We ran DFT (r2SCAN) on Sc at the Σ5 [001] symmetric tilt grain boundary with (210) boundary plane in fcc Ir (Ir-site substitution, solute areal density 1.21 nm⁻²) and found that its nearest-neighbour Sc–Ir spacing (minimum) is 2.86 Å, its QTAIM (Bader) atomic charge of the Sc solute is 1.68 e and its increase in normal expansion over the pure, solute-free grain boundary is 0.04 Å.